First-principles data

An O atom (bonded to 1 In, 1 Ga and 1 Zn; 3.02 Å from the defect) at interstitial H (charge -1; as H on metal; nearest metals Zn at 1.6 Å, In at 2.1 Å, Zn at 2.1 Å, Ga at 3.0 Å and In at 3.2 Å) in a-InGaZnO4 at a low density of 4.75 g/cm³ was studied in r²SCAN (remark: not checked against measurements; a learned potential made the glass; usually not the lowest form at this charge; without the cell's charged background, about 0.2 eV higher per unit of positive charge; with the core hole its sign may differ), where its O 1s binding energy shift in the initial-state approximation, relative to the O mean in the pristine film equals -0.27 eV and its initial-state contribution to the O 1s binding energy shift, referenced to the same atom with no defect present equals -0.13 eV.
Within r²SCAN+rVV10 with HSE06 band edges, a Ti interstitial defect (Ti_i) in rhombohedral Sb2Te3 (remark: a lower state may be missing; a charge may not be stable; a further charge may be stable; this method missed its lab check) is found to have an upper limit of the stable charge-state range of 3 e.
Within r²SCAN+rVV10, a lone W ad-atom on Cu(100) (remark: this method missed its lab check on barriers; functionals disagree on its spin) is found to have a hopping barrier along the easiest diffusion direction of 0.665 eV and a surface exchange barrier of 0.700 eV.
Within scalar-relativistic Hartree-Fock, an isolated pair of neutral S and Cl atoms (lowest electronic state found, relative to the separate atoms) (remark: not checked against measurements) is found to have a two-body interaction energy at 1 Å separation of 78.20 eV, a two-body interaction energy at 1.1 Å separation of 48.76 eV, a two-body interaction energy at 1.2 Å separation of 29.51 eV, a two-body interaction energy at 1.3 Å separation of 17.22 eV, a two-body interaction energy at 1.4 Å separation of 9.503 eV and a two-body interaction energy at 1.5 Å separation of 4.724 eV.